{"formula": "Al2GaP3", "sg": "P3m1, no. 156", "case": "-1.2% biaxial strain in the (0001) plane", "xc": "PET-MAD-S 1.6+D3(BJ) (machine-learned potential)", "strain energy [meV per atom]": 3.475, "average of the two in-plane principal stresses (tension taken as positive) [GPa]": -2.349}
{"formula": "AgCuIn", "sg": "Cc, no. 9", "xc": "PBEsol", "DOS within ~0.4 eV of EF [states/eV per atom]": 0.226, "highest Gamma-point phonon wavenumber of the calculated cell [1/cm]": 224.1}
{"formula": "Al3Ir2La", "sg": "P6/mmm, no. 191", "xc": "PBEsol", "resistivity ρ at 300 K [uOhm cm]": 18}
{"formula": "Li2MgTe4Th", "sg": "P2/m, no. 10", "xc": "PET-OMat-S (machine-learned potential)", "G_VRH [GPa]": 16.19, "Young's modulus (Voigt–Reuss–Hill average) [GPa]": 41.26, "Poisson's ratio (Voigt–Reuss–Hill average)": 0.274, "longitudinal sound velocity vl (polycrystalline) [km/s]": 3.043, "transverse acoustic velocity vT in polycrystalline form [km/s]": 1.697, "elastic Debye temperature θD [K]": 183.5}
{"formula": "ordered CsMg0.5Zn0.5As0.75P0.25", "sg": "Fmm2, no. 42", "xc": "r2SCAN", "bulk modulus B [GPa]": 20}
{"formula": "Mg2ScCu", "sg": "P4mm", "xc": "r2SCAN", "DOS within ~0.2 eV of EF [states/eV per atom]": 0.501, "free-carrier plasma energy averaged over all directions [eV]": 5.580, "bare in-plane plasma frequency ωp,ab [eV]": 5.657, "Drude plasma frequency for light polarized along c [eV]": 5.423, "direction-averaged ρλ [10⁻¹⁶ Ω m²]": 11.53, "ρλ perpendicular to the c-axis [10⁻¹⁶ Ω m²]": 11.44}
{"formula": "niobium(IV) fluoride (NbF4)", "sg": "I4/mmm, no. 139", "case": "-2% uniaxial strain along [100]", "xc": "r2SCAN+rVV10", "DOS within ~0.2 eV of EF [states/eV per atom]": 0.500, "strain energy [meV per atom]": 5.406, "applied uniaxial stress (σ > 0 for tension) [GPa]": -6.817}
{"formula": "NaTe", "sg": "P-1, no. 2", "xc": "r2SCAN", "lowest Γ-point phonon frequency excluding acoustic modes (imaginary reported as negative) [1/cm]": 64.58}
{"formula": "NbNiSi", "sg": "P4/nmm, no. 129", "xc": "PBEsol+DMFT", "largest local d moment surviving at long times in the paramagnet [μB]": 0.105, "maximum instantaneous local moment of a d shell [μB]": 1.721, "quasiparticle mass renormalisation": 1.235}
{"formula": "Ba3NSn", "sg": "Pm-3m, no. 221", "xc": "vdW-DF-cx", "theoretical E_gap [eV]": 0.0}
{"formula": "CdTi4SnC2", "sg": "P-6m2", "xc": "PBEsol", "lowest Γ-point phonon frequency excluding acoustic modes (imaginary reported as negative) [1/cm]": 68.11, "ρph(300 K) in the ab plane [uOhm cm]": 11.80, "c-axis resistivity due to electron-phonon scattering at 300 K [uOhm cm]": 83.49, "λep": 0.169, "electronic mean free path at T = 300 K [nm]": 11.89}
{"formula": "Al5W", "sg": "R32, no. 155", "xc": "HSE06", "V/N [A^3/atom]": 15}
{"formula": "AlAu2Ti", "sg": "Fm-3m, no. 225", "xc": "PET-OMat-S (machine-learned potential)", "V/N [A^3/atom]": 17}
{"formula": "Sr3FeCu2O6", "sg": "C2/m", "xc": "PBEsol", "theoretical E_gap [eV]": 0.0}
{"formula": "Pb2ZrTaO6", "sg": "R3m", "xc": "SevenNet-0 (machine-learned potential)", "lowest Γ-point phonon frequency excluding acoustic modes (imaginary reported as negative) [1/cm]": -38.61}
{"formula": "Al2OY6", "sg": "Fm-3m, no. 225", "xc": "optB88-vdW", "ΔHf [eV per atom]": -0.9}
{"formula": "TaNi", "sg": "P4/mmm", "xc": "HISS", "DOS within ~0.2 eV of EF [states/eV per atom]": 0.667, "average band velocity magnitude at EF [10⁵ m/s]": 5.887}
{"formula": "TiZrGe", "sg": "P4/nmm", "case": "on the lattice of TiVGe", "xc": "PBEsol", "remark": "doubtful: the average over energy may be far from the value at the Fermi level itself, and can even change the other way", "DOS within ~0.2 eV of EF [states/eV per atom]": 0.542}
{"formula": "antifluorite magnesium methanide", "case": "+0.75% biaxial strain in the (110) plane", "xc": "PBEsol", "remark": "without LO-TO splitting", "ω_max(Γ) [1/cm]": 407}
{"formula": "Ge4Pb3Si", "sg": "Amm2, no. 38", "xc": "PBEsol", "lowest Γ-point phonon frequency excluding acoustic modes (imaginary reported as negative) [1/cm]": 15.98}
{"formula": "AuCa2P2Pd", "sg": "P-6m2, no. 187", "xc": "HSEsol+SOC", "DOS within ~0.2 eV of EF [states/eV per atom]": 0.144}
{"formula": "LiCuAl2SeTe3", "sg": "P1", "xc": "PBEsol", "V/N [A^3/atom]": 26}
{"formula": "ordered Ba0.5Ca0.5AuAs0.75P0.25", "sg": "Cm, no. 8", "case": "at 2 GPa", "xc": "PBEsol", "lowest Γ-point phonon frequency excluding acoustic modes (imaginary reported as negative) [1/cm]": 45.56}
{"formula": "O8Sb2ScY", "sg": "I-4m2, no. 119", "xc": "LDA", "V/N [A^3/atom]": 13}
{"formula": "ordered RbCd0.5Zn0.5F3", "sg": "Fm-3m, no. 225", "xc": "HSE06", "V/N [A^3/atom]": 16}
{"formula": "Au2Sn", "sg": "P4/nmm, no. 129", "xc": "MACE-MPA-0 (machine-learned potential)", "ΔHf [eV per atom]": -0.1}
{"formula": "Ge6IrPtSr2", "sg": "Amm2, no. 38", "xc": "optB86b-vdW", "V/N [A^3/atom]": 21}
{"formula": "B3P2Sb", "sg": "P3m1, no. 156", "case": "+1% biaxial strain in the (0001) plane, other dimensions held", "xc": "r2SCAN", "strain energy [meV per atom]": 2.996, "average of the two in-plane principal stresses (tension taken as positive) [GPa]": 3.549}
{"formula": "D022 MoNi3", "xc": "PBEsol", "DOS within ~0.2 eV of EF [states/eV per atom]": 0.754, "average band velocity magnitude at EF [10⁵ m/s]": 3.089, "G_VRH [GPa]": 107.8, "Young's modulus (Voigt–Reuss–Hill average) [GPa]": 284.1, "c11 [GPa]": 351.3, "c12 [GPa]": 228.2}
{"formula": "MgCd2O3", "sg": "P-3m1", "case": "+0.75% biaxial strain in the (0001) plane", "xc": "PBEsol", "strain energy [meV per atom]": 0.863, "average of the two in-plane principal stresses (tension taken as positive) [GPa]": 1.740}
{"formula": "HfSnTaTi", "sg": "P4mm, no. 99", "xc": "HSE06", "V/N [A^3/atom]": 19}
{"formula": "CNNb2Ta2", "sg": "Pm, no. 6", "case": "on the lattice of Ta2V2CN", "xc": "BLYP", "DOS within ~0.2 eV of EF [states/eV per atom]": 0.373}